RuCuAl<sub>2</sub> (P4/mmm, #123), (103) face / r2SCAN / WF: 4.5 eV
TiRuCl<sub>6</sub> (Fdd2, #43), (110) face / the study of adsorption in HSE06+D4 (starting from r²SCAN's structures) / energy of adsorption of hydrogen from D4-corrected HSE06: -0.59 eV / ΔE<sub>ads</sub>(CO) at the HSE06-D4 level: -2.46 eV / E<sub>ads</sub>(H) − E<sub>ads</sub>(CO) (HSE06+D4): 1.86 eV
ErMgPd (P-62m, #189) / r2SCAN (remark: 4f moments left out) / total magnetic moment per atom: 0.0 μ_B/atom
CaMg3Cd4Ge8N16 (P1) / HSE06+D3 / calculated bandgap energy: 3.0 eV
SnGe9 (P2/c) / r²SCAN+rVV10 / G-modulus: 50 GPa / tensile modulus: 122 GPa
WTeSe (P31c), (10-10) surface / r²SCAN+rVV10 / surface energy: 1.1 J/m^2
SrAl<sub>2</sub>S<sub>4</sub> (Cccm, #66) / HSEsol / calculated bandgap energy: 4.8 eV
AlTa4Te4 (Pbam) / r²SCAN+rVV10 / bulk modulus K: 31 GPa
In<sub>2</sub>VO<sub>4</sub>(AsO<sub>4</sub>) (Amm2, #38), neutral vacant oxygen site, O-rich / B3LYP / formation enthalpy: 2.1 eV
Y3Pt4 (R-3) / r2SCAN / crystal density: 12.12 g/cm^3 / signed distance to the hull of all other phases (positive above): -4 meV per atom / cohesive energy: 6.30 eV atom⁻¹ / density of states at the Fermi energy: 0.34 per eV per atom
SrMgCdP<sub>2</sub> (P2<sub>1</sub>/m, #11) / PBEsol / average volume per atom: 23 Å3/atom
Ni<sub>2</sub>Mo<sub>3</sub>O<sub>12</sub> (C2/c, #15), (100) face, on: anion / r²SCAN+U / adsorption energy of atomic hydrogen on a surface anion: -2.21 eV
TlAl<sub>7</sub>P<sub>8</sub>S<sub>32</sub> (P-4, #81) / HSE06+D3 / average volume per atom: 21 Å3/atom
Cd<sub>2</sub>Hf<sub>5</sub>N<sub>4</sub> (P6<sub>3</sub>/mmc, #194) / r2SCAN / total magnetic moment per atom: 0.0 μ_B/atom
Co<sub>5</sub>BeGa<sub>4</sub> (P4/mmm, #123), (112) face / r2SCAN / surface energy: 2.0 J/m^2
Lu3ScO6 (R-3) / HSE06 / calculated bandgap energy: 6.0 eV